Calculated properties

Ru3CoTiSi10 (#160) / PET-OMat-S (machine-learned potential) (remark: without LO-TO splitting) / maximum zone-center phonon frequency (no LO-TO splitting) 379 1/cm
Ni6GaSi2 (P-62m) / PET-OMat-S (machine-learned potential) (remark: without LO-TO splitting) / maximum zone-center phonon frequency (no LO-TO splitting) 386 1/cm